ordered Mg0.75Cd0.25Te (space group #215); r2SCAN+rVV10; average on-site force constant of Mg: 81 N/m; average on-site force constant of Cd: 76 N/m; average on-site force constant of Te: 97 N/m
silver metaborate (space group #9); r2SCAN; average on-site force constant of Ag: 128 N/m; average on-site force constant of B: 626 N/m; average on-site force constant of O: 396 N/m